## Ge, rhodium substitutional (Rh_Ge), using measured cell parameters, net charge +1
r2SCAN meta-GGA results
remark: such values missed their lab check; one k-point can split like atoms by about 0.3 eV
average initial-state Ge 2p core-level shift (CLS, binding-energy scale) from pristine bulk for 3 atoms in the shell 2.4 Å from the defect center, lower in value of the shell's 2 environments: 0.09 eV
initial-state chemical shift of the germanium 2p binding energy, referenced to the perfect lattice, for the atom with the higher value of 2 distinct kinds lying 2.4 Å from the centre of the defect: 0.17 eV
average change in germanium 2p binding energy from its perfect-crystal value for 3 atoms 3.9 Å from the defect center (initial-state approximation): 0.15 eV
average change in germanium 2p binding energy from its perfect-crystal value for 8 atoms 4.0 Å from the defect center (initial-state approximation): 0.16 eV

## zinc-blende SiGe in F-43m, Ga on Si's site next to interstitial H, an ordered alloy, charge 0
r2SCAN meta-GGA results
remark: such values missed their lab check; one k-point can split like atoms by about 0.3 eV
Ge 2p binding energy shift relative to defect-free bulk in the initial-state approximation (single atom 2.4 Å from the defect centre): 0.25 eV
Ge 2p binding energy shift relative to defect-free bulk in the initial-state approximation (single atom 2.5 Å from the defect centre): -0.29 eV
average change in germanium 2p binding energy from its perfect-crystal value for 2 atoms 2.7 Å from the defect center (initial-state approximation): -0.29 eV
average change in silicon 2p binding energy from its perfect-crystal value for 2 atoms 3.7 Å from the defect center (initial-state approximation): 0.05 eV
average initial-state Si 2p core-level shift (CLS, binding-energy scale) from pristine bulk for 2 atoms in the shell 3.8 Å from the defect center, lower in value of the shell's 2 environments: -0.02 eV
initial-state chemical shift of the silicon 2p binding energy, referenced to the perfect lattice, for the atom with the higher value of 2 distinct kinds lying 3.8 Å from the centre of the defect: 0.11 eV